DFT results

With r2SCAN meta-GGA, we obtain for monoclinic palladium tungsten oxide PdWO4 (space group C2/c, monoclinic) a shear modulus of 39 GPa and a Young's modulus of 97 GPa.
With r2SCAN meta-GGA, we obtain for trigonal lithium zirconium copper phosphide LiZrCu2P2 (space group P-3m1, trigonal) (no spin) a shear modulus of 41 GPa and a Young's modulus of 104 GPa.
Calculations on orthorhombic H1 La2 N3 Si1 (space group Immm, orthorhombic) with r2SCAN meta-GGA yield a shear modulus of 95 GPa and a Young's modulus of 239 GPa.
Calculations on CdBeTe2 (space group I-42d) with r2SCAN meta-GGA yield a shear modulus of 24 GPa and a Young's modulus of 63 GPa.
Calculations on ZrNi2 (space group Fd-3m) with r2SCAN meta-GGA yield a shear modulus of 81.4 GPa and a Young's modulus of 212 GPa.
Calculations on Th2Au (space group I4/mcm) with r2SCAN meta-GGA yield a shear modulus of 25 GPa and a Young's modulus of 67 GPa.
Calculations on cubic RuBe3 intermetallic (space group Pm-3m, cubic) with r2SCAN meta-GGA yield a shear modulus of 49 GPa and a Young's modulus of 135 GPa.
With r2SCAN meta-GGA, we obtain for triclinic lithium magnesium tantalum oxide Li2MgTa2O7 (space group P-1, triclinic) a shear modulus of 57 GPa and a Young's modulus of 146 GPa.
With r2SCAN meta-GGA, we obtain for hexagonal lithium chromium boride LiCr2B3 (space group P63/mmc, hexagonal) a shear modulus of 181 GPa and a Young's modulus of 428 GPa.
Calculations on orthorhombic europium lutetium silver telluride EuLuAgTe3 (space group Cmcm, orthorhombic) with r²SCAN+rVV10 yield a shear modulus of 14 GPa and a Young's modulus of 39 GPa.
Calculations on hexagonal gadolinium rhodium boride GdRh3B2 (space group P6/mmm, hexagonal) with r2SCAN meta-GGA yield a shear modulus of 68 GPa and a Young's modulus of 186 GPa.
With r²SCAN+rVV10, we obtain for tetragonal lanthanum yttrium lead carbide La4Y2Pb2C (space group I4/mmm, tetragonal) a shear modulus of 34 GPa and a Young's modulus of 84 GPa.
With r2SCAN meta-GGA, we obtain for SrYPb (space group I4/mmm) (no spin) a shear modulus of 27 GPa and a Young's modulus of 65 GPa.
With r2SCAN meta-GGA, we obtain for hexagonal strontium aluminum germanide SrAlGe (space group P-6m2, hexagonal) a shear modulus of 39 GPa and a Young's modulus of 94 GPa.
With r2SCAN meta-GGA, we obtain for tetragonal potassium nickel telluride KNi2Te2 (space group I4/mmm, tetragonal) a shear modulus of 21 GPa and a Young's modulus of 53 GPa.
With r2SCAN meta-GGA, we obtain for orthorhombic B1 C1 W3 (space group Cmcm, orthorhombic) a shear modulus of 172.4 GPa and a Young's modulus of 445 GPa.
Calculations on orthorhombic Y3Ir4Ga4 intermetallic (space group Immm, orthorhombic) with r2SCAN meta-GGA yield a shear modulus of 34 GPa and a Young's modulus of 95 GPa.
With r2SCAN meta-GGA, we obtain for monoclinic As1 F4 Li1 (space group C2, monoclinic) a shear modulus of 5 GPa and a Young's modulus of 13 GPa.
Calculations on hexagonal YCo3Ni2 intermetallic (space group P6/mmm, hexagonal) with r2SCAN meta-GGA yield a shear modulus of 42.9 GPa and a Young's modulus of 116 GPa.
Calculations on tetragonal cerium vanadium nitride Ce3V2N7 (space group I4/mmm, tetragonal) with r2SCAN meta-GGA yield a shear modulus of 94 GPa and a Young's modulus of 247 GPa.
Calculations on orthorhombic RaBaPb intermetallic (space group Pnma, orthorhombic) with r²SCAN+rVV10 yield a shear modulus of 12 GPa and a Young's modulus of 30 GPa.
With DFT (PBE), we obtain for cubic samarium(III) nitride (space group Fm-3m, cubic) a shear modulus of 107 GPa and a Young's modulus of 258 GPa.
With r2SCAN meta-GGA, we obtain for NaGdHgO3 (space group P21/m) a shear modulus of 22 GPa and a Young's modulus of 58 GPa.
Calculations on 2-manganese tetraphosphide with r²SCAN+rVV10 yield a shear modulus of 129.2 GPa and a Young's modulus of 300 GPa.